Calculated properties

PBEsol on rescaled r2SCAN geometries run on RuO2 in P42/mnm, Ar trapped at a vacancy of O (remark: not checked against measurements; run without spin, though r2SCAN would give the crystal moments; the small cell strains the interstitial, raising its energy) finished: log10 of the vacancies per host atom needed to trap half of the Ar (100 °C) = -68.8, log10 of the vacancies per host atom needed to trap half of the Ar (400 °C) = -38.2, log10 of the vacancies per host atom needed to trap half of the Ar (800 °C) = -24.0